Simulation summary

We ran r2SCAN on LiCdGaF6 [P-31c] and found that its energy separation between the two highest valence bands is 0.00 eV.
We ran r2SCAN+rVV10 on PtC2N2H8Cl2 [P-1] and found that its energy separation between the two highest valence bands is 1.05 eV.
We ran r2SCAN+rVV10 on hexagonal BiSr3N [P63/mmc] and found that its energy separation between the two highest valence bands is 0.31 eV.
We ran r2SCAN on LiAgRhF5 [C2/c] and found that its energy separation between the two highest valence bands is 0.02 eV.
When tetragonal CuCs2ICl6 [I4/mmm] is calculated with r2SCAN+rVV10, the energy separation between the two highest valence bands is 0.00 eV.
We ran r2SCAN+rVV10 on C9H10ClFO2S [P-1] and found that its energy separation between the two highest valence bands is 0.05 eV.
When triclinic ZrSrLi2Cl8 [P-1] is calculated with r2SCAN+rVV10, the energy separation between the two highest valence bands is 0.15 eV.
When rhombohedral AgInS2O8 [R-3] is calculated with r2SCAN, the energy separation between the two highest valence bands is 0.00 eV.
When Mg2Pt3O8 [C2/m] is calculated with r2SCAN, the energy separation between the two highest valence bands is 0.23 eV.
We ran r2SCAN+rVV10 on LaMg3As3 [R-3] and found that its energy separation between the two highest valence bands is 0.13 eV.
We ran r2SCAN+rVV10 on ZnGa2Te2Se2 [C2] and found that its energy separation between the two highest valence bands is 0.26 eV.
We ran r2SCAN on MgTa2Ir3Sb3 [Cc] and found that its energy separation between the two highest valence bands is 0.11 eV.